amorphous In-Ga-Zn oxide (In:Ga:Zn = 3:1:1), O atom (neighbours Ga at 1.83 Å (which has 4 O), Zn at 2.02 Å (4 O), In at 2.22 Å (5 O), In at 2.41 Å (6 O); 3.08 Å from the defect) at an O vacancy (charge +2; the missing O was bonded to 2 In, 1 Ga and 1 Zn; nearest metals Zn at 2.1 Å, In at 2.5 Å, In at 2.5 Å, Ga at 2.7 Å and In at 3.5 Å) / r2SCAN meta-GGA (remark: such values missed their lab check; a learned potential made the glass; includes a lasting rearrangement of the glass) / ¹⁷O C_Q -3.76 MHz / EFG tensor asymmetry 0.59
amorphous 2:1:1 indium-gallium-zinc oxide, O atom (bonded to 3 In; 3.07 Å from the defect) at an O vacancy (charge 0; the missing O was bonded to 3 In and 1 Ga; nearest metals In at 1.8 Å, Ga at 1.9 Å, In at 2.6 Å, In at 3.4 Å and In at 3.6 Å) / HSE06 on r2SCAN geometries (remark: such values missed their lab check; a learned potential made the glass) / ¹⁷O C_Q 5.30 MHz
amorphous InGaZnO4 of low density (5.24 g/cm³), O atom (bonded to 1 In, 1 Ga and 1 Zn; to 1 In, 1 Ga and 2 Zn without the defect; 2.06 Å from the defect) at interstitial H (charge +1; as a hydroxyl; nearest metals Ga at 2.4 Å, Zn at 2.5 Å, In at 2.9 Å, Zn at 2.9 Å and Zn at 3.0 Å) / HSE06 on r2SCAN geometries (remark: such values missed their lab check; a learned potential made the glass; includes a lasting rearrangement of the glass; the sign means little, as η is near 1) / ¹⁷O C_Q 4.27 MHz
amorphous In-Ga-Zn oxide (In:Ga:Zn = 1:3:2), O atom (bonded to 3 Ga at 1.82 to 2.03 Å), defect-free, quenched sample 7 / LAK on r2SCAN geometries (remark: such values missed their lab check; a learned potential made the glass) / ¹⁷O C_Q 5.16 MHz
amorphous In-Zn oxide (In:Zn = 1:1), O atom (bonded to 3 In and 1 Zn; 3.03 Å from the defect) at interstitial H (charge +1; as a hydroxyl; nearest metals In at 2.5 Å, In at 2.7 Å, In at 2.7 Å, Zn at 2.8 Å and Zn at 2.9 Å) / r2SCAN meta-GGA (remark: such values missed their lab check; a learned potential made the glass; includes a lasting rearrangement of the glass; the sign means little, as η is near 1) / ¹⁷O C_Q -1.63 MHz / EFG tensor asymmetry 0.99
amorphous 5:1:3 indium-gallium-zinc oxide, O atom (bonded to 3 In and 1 Ga; 3.72 Å from the defect) at interstitial H (charge +1; as a hydroxyl; nearest metals Zn at 2.4 Å, In at 2.5 Å, In at 2.8 Å, In at 3.0 Å and In at 3.1 Å) / LAK on r2SCAN geometries (remark: such values missed their lab check; a learned potential made the glass; the sign means little, as η is near 1) / ¹⁷O C_Q -2.49 MHz
amorphous 1:1:2 indium-gallium-zinc oxide, O atom (bonded to 2 In and 1 Zn; to 2 In and 2 Zn without the defect; 2.81 Å from the defect) at an O vacancy (charge +2; the missing O was bonded to 1 In, 1 Ga and 2 Zn; nearest metals Zn at 2.4 Å, In at 2.4 Å, Zn at 2.6 Å, Ga at 2.8 Å and Ga at 3.6 Å) / LAK on r2SCAN geometries (remark: such values missed their lab check; a learned potential made the glass; includes a lasting rearrangement of the glass) / ¹⁷O C_Q 4.33 MHz
amorphous Ga2O3, O atom (bonded to 4 Ga; 3.17 Å from the defect) at an O vacancy holding one H (charge -1; as H on metal; the missing O was bonded to 3 Ga; nearest metals Ga at 1.7 Å, Ga at 1.9 Å, Ga at 2.3 Å, Ga at 3.4 Å and Ga at 3.6 Å) / HSE06 on r2SCAN geometries (remark: such values missed their lab check; a learned potential made the glass; metals trap two of the electrons, and in HSE06 such forms are almost never as stable as charge +1) / ¹⁷O C_Q 1.82 MHz
amorphous 1:1:4 indium-gallium-zinc oxide, O atom (bonded to 1 In, 1 Ga and 1 Zn; 2.94 Å from the defect) at an O vacancy holding one H (charge +1; as H on metal; the missing O was bonded to 1 Ga and 2 Zn; nearest metals Zn at 1.9 Å, Ga at 1.9 Å, Zn at 2.3 Å, Zn at 3.5 Å and In at 3.6 Å) / HSE06 on r2SCAN geometries (remark: such values missed their lab check; a learned potential made the glass) / ¹⁷O C_Q -4.44 MHz
amorphous 5:1:6 indium-gallium-zinc oxide, O atom (bonded to 1 In and 2 Zn; 3.60 Å from the defect) at interstitial H (charge -1; as H on metal; nearest metals In at 1.9 Å, In at 2.0 Å, In at 2.2 Å, Zn at 2.9 Å and In at 3.5 Å) / LAK on r2SCAN geometries (remark: such values missed their lab check; a learned potential made the glass; usually not the lowest form at this charge; includes a lasting rearrangement of the glass; the sign means little, as η is near 1) / ¹⁷O C_Q -2.89 MHz
amorphous In-Ga-Zn oxide (In:Ga:Zn = 2:3:1), O atom (bonded to 1 In, 2 Ga and 1 Zn; 2.72 Å from the defect) at an O vacancy holding one H (charge -1; as H on metal; the missing O was bonded to 1 In and 2 Ga; nearest metals Ga at 1.6 Å, Ga at 2.2 Å, In at 2.5 Å, Ga at 2.7 Å and Ga at 3.5 Å) / r2SCAN meta-GGA (remark: such values missed their lab check; a learned potential made the glass; it may ionize in a larger cell; metals trap two of the electrons, and in HSE06 such forms are almost never as stable as charge +1) / ¹⁷O C_Q 3.82 MHz / EFG tensor asymmetry 0.70
amorphous In-Zn-O with In:Zn = 1:3, O atom (bonded to 1 In and 3 Zn; 3.12 Å from the defect) at an O vacancy (charge 0; the missing O was bonded to 1 In and 3 Zn; nearest metals In at 1.7 Å, Zn at 1.8 Å, Zn at 1.9 Å, Zn at 2.3 Å and Zn at 3.4 Å) / LAK on r2SCAN geometries (remark: such values missed their lab check; a learned potential made the glass; the sign means little, as η is near 1) / ¹⁷O C_Q 1.54 MHz
amorphous 2:2:1 indium-gallium-zinc oxide, O atom (neighbours Zn at 2.04 Å (which has 4 O), In at 2.06 Å (5 O), In at 2.25 Å (5 O), Zn at 2.27 Å (4 O); 2.63 Å from the defect) at interstitial H (charge -1; as H on metal; nearest metals Ga at 1.7 Å, Zn at 1.7 Å, In at 3.0 Å, Ga at 3.0 Å and In at 3.2 Å) / LAK on r2SCAN geometries (remark: such values missed their lab check; a learned potential made the glass; usually not the lowest form at this charge; includes a lasting rearrangement of the glass) / ¹⁷O C_Q 2.61 MHz / EFG tensor asymmetry 0.89
amorphous 4:1:1 indium-gallium-zinc oxide, O atom (bonded to 1 In and 2 Ga at 1.88 to 2.30 Å), quenched structure 1, no defects / r2SCAN with semicore states (remark: such values missed their lab check; a learned potential made the glass) / ¹⁷O C_Q 4.00 MHz
amorphous 10:1:1 indium-gallium-zinc oxide, O atom (bonded to 3 In and 1 Ga; 3.24 Å from the defect) at interstitial H (charge -1; as H on metal; nearest metals In at 2.0 Å, In at 2.0 Å, In at 2.5 Å, In at 3.0 Å and Zn at 3.1 Å) / HSE06 on r2SCAN geometries (remark: such values missed their lab check; a learned potential made the glass; usually not the lowest form at this charge) / ¹⁷O C_Q 2.22 MHz
amorphous In-Ga oxide (In:Ga = 2:1), O atom (bonded to 3 In; 3.74 Å from the defect) at interstitial H (charge -1; as a hydroxyl; nearest metals Ga at 2.3 Å, In at 2.6 Å, Ga at 2.7 Å, In at 3.0 Å and Ga at 3.5 Å) / r2SCAN meta-GGA (remark: such values missed their lab check; a learned potential made the glass; it may ionize in a larger cell; metals trap two of the electrons, and in HSE06 such forms are almost never as stable as charge +1; includes a lasting rearrangement of the glass; the sign means little, as η is near 1) / ¹⁷O C_Q -5.13 MHz / EFG tensor asymmetry 0.95